DFT results

We ran DFT-LDA on Ga4Al4TeSe7 (No. 156) (under uniaxial strain of -1% in the [11-20] direction) and found that its calculated minimum direct energy gap is 0.789 eV. We ran r2SCAN meta-GGA on LaNiSb2 (No. 129) (+0.5% isotropic strain within the (110) plane) and found that its mean atomic volume is 25 Å3/atom.